Simulation summary

Ac3 O6 Pt1 (P2/m) by DFT-HSE06 => sizes of the largest moments within atomic spheres (Pt) 0.47 μB
schafarzikite-type ZnSb₂O₄ by DFT-HSE06 => computed band gap 3.63 eV
ZnCl2·3H2O (P-1) by r2SCAN+rVV10 => mean electron effective mass 0.44 m_e
Rb5KI6 (C2/m) by r2SCAN + SOC => valence spin splitting 0.00 meV, valence spin splitting coefficient α 0.00 eV Å, conduction spin splitting 0.00 meV, conduction spin splitting coefficient α 0.00 eV Å
Y3GeOS (P21/m) by DFT-r2SCAN (remark: metallic, and in good metals electrons carry most of the heat) => bulk over shear modulus 1.56, longitudinal sound speed 5.30 km/s, transverse sound speed 3.11 km/s, mean sound speed 3.45 km/s, Debye temperature 363 K, minimum lattice thermal conductivity 0.80 W/(m K)
B3 F1 O9 Sr5 (Pnma) by DFT-r2SCAN => field gradient Vzz (F) -0.72 ×10²¹ V/m², field gradient's asymmetry (F) 0.54
Ag1 Ba1 Sn3 (I4mm) by DFT-r2SCAN => resistivity times mean free path along worst axis 86.2 ×10⁻¹⁶ Ω m²
Ag2 Au1 Ba8 Pd1 (P2/m) by DFT-r2SCAN => states at the Fermi level 0.86 per eV per atom
Ca1 O3 Si1 (C2/m) by DFT-r2SCAN => nearest neighbours (Si–O) 1.59 Å, nearest neighbours (Ca–O) 2.29 Å
Ag3 Sn8 Sr3 (C2/m) by DFT-r2SCAN => states at the Fermi level per eV per atom of its element (Sr 4d) 0.27, states at the Fermi level per eV per atom of its element (Ag 4d) 0.045, states at the Fermi level per eV per atom of its element (Sn 5s) 0.059, states at the Fermi level per eV per atom of its element (Sn 5p) 0.33
NiAu2Zn3 (P4/mmm) by DFT-r2SCAN => nearest neighbours (Ni–Zn) 2.49 Å, nearest neighbours (Au–Zn) 2.72 Å
Cr1 Hg2 O6 Pa1 (R3̄) by DFT-HSE06 => computed least direct gap 2.60 eV, computed band gap with spin-orbit coupling 2.26 eV